Within BLYP, the (010) surface of RbH2OF (Pnma, orthorhombic) (4.1 Å slab) (remark: doubtful: the cells may differ in a second way, such as a distortion that only some of them made, so their differences needn't come from the stated change) is found to have an IP of 6.00 eV.

Within optB88-vdW, a sheet of Sn2PtS5Se (remark: doubtful) is found to have an EA of 4.97 eV.

A Mg atom occupying a Zn lattice site in chalcopyrite ZnSiAs2 (1 of 10 replaced) was studied in DD-RSH-CAM+SOC, where its calculated largest gap near EF equals 1.699 eV and its calculated occupied-unoccupied gap equals 1.699 eV. Experiment gives undoped ZnSiAs2 (chalcopyrite, I-42d) a band gap of 1.7 eV (298 K).

Within DFT-PBEsol, W2VGe3Si3 (I4mm, tetragonal) is found to have a bulk elastic modulus of 195 GPa.

A Sn atom occupying an Al lattice site (site 4 of 5) in Al5CuTi (R3m, rhombohedral) (1 of 20 replaced) was studied in HSEsol, where its density of states within about 0.4 eV of the Fermi energy equals 0.475 states/eV per atom.

CoRh (P4/mmm, tetragonal) was studied in BEEF-vdW, where its elastic modulus C12 equals 75.86 GPa, its elastic modulus C13 equals 152.0 GPa, its elastic modulus C33 equals 258.1 GPa, its elastic modulus C44 equals 131.6 GPa, its largest atomic spin magnetic moment equals 1.901 μ_B and its Poisson's ratio (Hill) equals 0.292.

Within r2SCAN+rVV10, a two-dimensional (2D) nanosheet of CoC4N2H4Cl2 (remark: doubtful: the cell isn't fully relaxed) is found to have a largest atomic spin magnetic moment of 2.595 μ_B.

SnCu2Br6 (R-3, rhombohedral) was studied in rVV10, where its formation enthalpy equals -0.73 eV atom⁻¹.